First-principles data

Compound; Symmetry; System; Functional; ΔE vs. the undeformed cell [meV atom⁻¹]; Direction-averaged in-plane stress σ_ip (positive for tension) [GPa]
IrNi5; P-62m; (0001)-plane biaxial strain: -1.5%; DFT-LDA; 7.639; -8.115
In2Al4As5Bi; P3m1; (0001)-plane biaxial strain: -1.5%; MACE-MPA-0 (machine-learned potential); 4.414; -1.801